| Crystal | Case | Functional | Remark | Lattice thermal conductivity at 300 K (perpendicular to c) [W/(m K)] | Lattice thermal conductivity at 300 K (along c) [W/(m K)] |
|---|---|---|---|---|---|
| 4H-silicon carbide | silicon monovacancy (V_Si), 4H polytype, quasi-cubic (k) Si site, charge +2, no free-carrier scattering, 1e20 defects/cm³ | PBEsol (partly with r²SCAN force constants) + T-matrix and Boltzmann transport | the same calculation in r2SCAN missed its lab check on dopants that give free carriers; the defect's scattering is probably a little low; the change in the bonds probably reaches beyond the atoms calculated; rough, as its electronic state depends on the k-points; a lower structure may have been missed; this charge state may not be the stable one; sensitive to a small gap between the defect's levels | 135 | 123 |